DFT results

formula, space group, system, method, average DOS within approximately ±0.2 eV of the Fermi level [states/eV per atom], elastic strain energy [meV/atom], average in-plane stress (σ_xx + σ_yy)/2 (tensile > 0) [GPa]
Zr3NiO, Cmcm, "-3% biaxial strain in the (001) plane, other dimensions held", PBEsol, 0.623, 37.81, -13.65